r2SCAN+rVV10 predicts that the P4/mbm Hf$_3$Si$_2$(110)/I$\bar{4}$2d AgAlSe$_2$(101) interface has a shortest distance across the interface of 2.57 Å and an interface dipole of 0.107 eV.

r2SCAN+rVV10 gives the Fm$\bar{3}$m Ir$_2$P(111)/Fm$\bar{3}$m BaSe(100) interface a shortest distance across the interface of 2.51 Å and an interface dipole of 1.93 eV.

r2SCAN+rVV10 predicts that the Fm$\bar{3}$m Co(111)/P6$_3$/mmc Ti(0001) interface has a shortest distance across the interface of 2.36 Å.

r2SCAN+rVV10 predicts that the P4/mmm MnAl(001)/P6$_3$/mmc MgMoN$_2$(10$\bar{1}$2) interface has a shortest distance across the interface of 1.96 Å and an interface dipole of -0.748 eV.

r2SCAN+rVV10 gives the Pnma Co$_2$Si(101)/P6$_3$/mmc BN(0001) interface a shortest distance across the interface of 2.07 Å and an interface dipole of 1.29 eV.

r2SCAN+rVV10 predicts that the Pm$\bar{3}$m ScAl$_3$(110)/Ima2 Sr$_2$In$_2$O$_5$(100) interface has a shortest distance across the interface of 1.80 Å.

r2SCAN+rVV10 predicts that the P4/nmm HfSiS(001)/Fd$\bar{3}$m Si(100) interface has a shortest distance across the interface of 2.30 Å and an interface dipole of -0.138 eV.

r2SCAN+rVV10 gives the Fm$\bar{3}$m Au(100)/Pmn2$_1$ Te$_2$SO$_7$(010) interface a shortest distance across the interface of 2.85 Å and an interface dipole of 0.363 eV.

r2SCAN+rVV10 gives the P6$_3$/mmc Mg(0001)/I4/mmm Ba$_2$HfS$_4$(001) interface a shortest distance across the interface of 2.52 Å and an interface dipole of 0.949 eV.

r2SCAN+rVV10 gives the Fm$\bar{3}$m Au(111)/P2$_1$/m HfS$_3$(001) interface, fit 2 a shortest distance across the interface of 2.86 Å and an interface dipole of 0.530 eV.

r2SCAN+rVV10 gives the Im$\bar{3}$m Nb(110)/Pmc2$_1$ ScAlN$_2$(010) [wurtzite (10-10)] interface, fit 4 a shortest distance across the interface of 2.12 Å and an interface dipole of 2.79 eV.

r2SCAN+rVV10 predicts that the Ibam Ti$_6$Ge$_5$(110)/Immm Na$_2$PtO$_2$(011) interface has a shortest distance across the interface of 2.03 Å and an interface dipole of 3.62 eV.